Calculated properties

Compound & Symmetry & System & Method & Remark & Result \\
\hline
Si7Ge3Sn4 & P1, No. 1 & neutral vacancy on the germanium sublattice (next to 3 Si and 1 Sn), 28 atoms per supercell, pure elements as reference & mBEEF & doubtful: it includes the strain energy of another functional's geometry & defect formation enthalpy ΔHf 1.30 eV \\
TiMo3S5Se3 & Cm & - & HSE06+D3(BJ) & - & average DOS within approximately ±0.4 eV of the Fermi level 0.178 states/eV per atom \\
MoNb10 & C2/m, No. 12 & (0 0 1) slab, film 6.2 angstroms in thickness & SG4 & - & average DOS within approximately ±0.2 eV of the Fermi level 1.148 states/eV per atom \\
Fe4Co7Pt3 & P4mm & - & PBEsol & - & lattice parameter along the a axis 2.760 Å; unit-cell parameter c 21.70 Å \\
Y4Ga2N & - & (001) film, about 15 Å thick (on the ordered crystal's own axes), with Sc for the outermost Y & HSE06 & - & average DOS within approximately ±0.2 eV of the Fermi level 0.468 states/eV per atom \\
Ru4CrTi3 & P4/mmm, No. 123 & (1 1 0) slab, film 4.3 angstroms in thickness & r²SCAN & doubtful & E_surf 2.49 J m-2 \\
Al2FeSc & P4/mmm, No. 123 & (1 1 0) slab, film 8.3 angstroms in thickness & PBEsol & - & E_surf 1.74 J m-2 \\
SnZn2SiAs4 & I-42m, No. 121 & (1 0 0) slab, film 5.7 angstroms in thickness & HISS & - & computed min. direct gap 1.014 eV \\